Computed values

With PBEsol, we obtain for AuCoS2 (R-3m) a single-crystal elastic constant C33 of 344.8 GPa, a single-crystal elastic constant C44 of 27.91 GPa, a Voigt-Reuss-Hill Poisson ratio ν_VRH of 0.328, a polycrystalline P-wave velocity of 4.735 km s⁻¹, an aggregate shear-wave velocity VS of 2.396 km s⁻¹ and a θD from elastic constants of 314.7 K.
Calculations on IrTa3Zr2 (P63/mmc, No. 194) with PBEsol yield a single-crystal elastic constant C33 of 302.5 GPa, a single-crystal elastic constant C44 of 81.69 GPa, a Voigt-Reuss-Hill Poisson ratio ν_VRH of 0.319, a polycrystalline P-wave velocity of 4.692 km s⁻¹, an aggregate shear-wave velocity VS of 2.421 km s⁻¹ and a θD from elastic constants of 303.0 K.
With PBEsol, we obtain for Co4HfGe6 (I-42m, No. 121) a single-crystal elastic constant C33 of 282.0 GPa, a single-crystal elastic constant C44 of 73.67 GPa, a Voigt-Reuss-Hill Poisson ratio ν_VRH of 0.320, a polycrystalline P-wave velocity of 5.237 km s⁻¹, an aggregate shear-wave velocity VS of 2.696 km s⁻¹ and a θD from elastic constants of 369.1 K.
Calculations on AlPd3Sc2 (P-3m1, No. 164) with PBEsol yield a single-crystal elastic constant C33 of 216.3 GPa, a single-crystal elastic constant C44 of 28.15 GPa, a Voigt-Reuss-Hill Poisson ratio ν_VRH of 0.372, a polycrystalline P-wave velocity of 5.039 km s⁻¹, an aggregate shear-wave velocity VS of 2.274 km s⁻¹ and a θD from elastic constants of 301.4 K.
With PBEsol, we obtain for MnFe2Pt (I4/mmm) (remark: not the ground state) a single-crystal elastic constant C33 of 256.1 GPa, a single-crystal elastic constant C44 of 77.94 GPa and a maximum site-projected spin moment of 3.114 Bohr magnetons.
Calculations on Ga2GeS (I-42d, No. 122) with PBEsol yield a single-crystal elastic constant C33 of 97.06 GPa, a single-crystal elastic constant C44 of 43.37 GPa, a Voigt-Reuss-Hill Poisson ratio ν_VRH of 0.277, a polycrystalline P-wave velocity of 4.890 km s⁻¹, an aggregate shear-wave velocity VS of 2.716 km s⁻¹ and a θD from elastic constants of 320.4 K.
With PBEsol, we obtain for Sc2TeSe (R3m, No. 160) a single-crystal elastic constant C33 of 145.4 GPa, a single-crystal elastic constant C44 of 64.28 GPa and a Voigt-Reuss-Hill Poisson ratio ν_VRH of 0.253.
Calculations on AlAu2Y3 (P4/mmm, No. 123) with PBEsol yield a single-crystal elastic constant C33 of 113.7 GPa, a single-crystal elastic constant C44 of 41.91 GPa, a Voigt-Reuss-Hill Poisson ratio ν_VRH of 0.318, a polycrystalline P-wave velocity of 3.944 km s⁻¹, an aggregate shear-wave velocity VS of 2.036 km s⁻¹ and a θD from elastic constants of 240.2 K.